First-principles data

formula  space group  case  theory  remark  result
beta-Si3N4  P63/m  interstitial O next to interstitial O  HSE06 hybrid DFT  O_i–O_i(-4) may not be converged; O_i–O_i can rearrange into a lower defect; the host may rearrange around O_i(-2)  binding energy Eb for O_i^2- + O_i^2- ⇌ (O_i–O_i)^4- (> 0 is attractive) -1.28 eV
monoclinic Sn2Ba4O  P2_1/m, no. 11  (0 1 0)-oriented surface, half a plane of Ba termination above Ba2Sn2O and 2 Ba  r2SCAN meta-GGA  -  Δz of surface Ba (positive away from the slab center) -0.28 angstrom